Simulation summary

## tetragonal Y$_{2}$NF$_{3}$ [I-42d]
r²SCAN0 results
calculated band gap: 5.62 eV

## monoclinic Na$_{7}$GdBe$_{8}$GaO$_{32}$As$_{7}$ (1 2 -1) [C2]
r2SCAN meta-GGA results
remark: perhaps lowered by a distortion
surface energy σ: 1.11 J/m²

## monoclinic AlInZnO$_{4}$ [P2/m]
HSE06 hybrid DFT results
calculated direct band gap: 3.99 eV

## tetragonal VCo$_{2}$F$_{6}$ [P4$_{2}$/mnm]
r²SCAN+U results
shear modulus μ: 34 GPa
E-modulus: 92 GPa

## tetragonal GaPt$_{2}$Mg [I4/mmm]
r2SCAN meta-GGA results
bulk modulus: 171 GPa

## triclinic Be$_{4}$ZnMg$_{3}$Te$_{8}$ [P1]
r²SCAN+rVV10 results
density: 4.62 g/cm3
energy above the lowest-energy combination of other phases: 36 meV atom⁻¹
cohesive energy of the solid: 3.32 eV atom⁻¹

## orthorhombic NiW$_{5}$Si$_{10}$P$_{20}$ [Cmc2$_{1}$]
r²SCAN+rVV10 results
volume: 18.1 Å^3/atom

## rhombohedral Co$_{4}$Fe$_{3}$Mn [R-3m]
r2SCAN meta-GGA results
volume: 11.7 Å^3/atom

## CaSnO3 [Pnma], interstitial H
r²SCAN, against HSE06's band edges results
H⁺ interstitial formation energy at the top of the valence band (chemical potential from H$_{2}$ gas): -1.96 eV

## CoTaO4 [I4_1md]
HSE06 hybrid DFT results
calculated direct band gap: 3.57 eV

## tetragonal VScN (1 1 0) [P4/nmm]
r2SCAN meta-GGA results
surface energy σ: 1.66 J/m²

## cubic Be$_{3}$LaN$_{3}$ [Pm-3n]
r2SCAN meta-GGA results
magnetic moment per atom: 0.00 μB per atom

## trigonal Cd$_{18}$Zr$_{36}$N$_{19}$ [P3m1]
r2SCAN meta-GGA results
magnetic moment per atom: 0.00 μB per atom

## Y2Te2Se [R-3m]
HSE06+D3 results
calculated band gap: 1.04 eV

## triclinic Al$_{3}$NbO$_{12}$P$_{2}$ [P-1]
r2SCAN meta-GGA results
formation enthalpy: -2.89 eV atom⁻¹

## TiVInC [P63mc]
DFT (PBEsol) results
density: 6.79 g/cm3
energy above the lowest-energy combination of other phases: 3 meV atom⁻¹
density of states at the Fermi energy: 0.61 per eV per atom